{"formula": "monoclinic Sc3YAl2N6", "sg": "Cm, No. 8", "xc": "DFT-PBE", "theoretical smallest direct gap [eV]": 2.599}
{"formula": "1T-HfS2", "sg": "P-3m1, No. 164", "case": "-1% (0001) biaxial strain", "xc": "GW (G₀W₀@PBE)", "theoretical smallest direct gap [eV]": 2.710}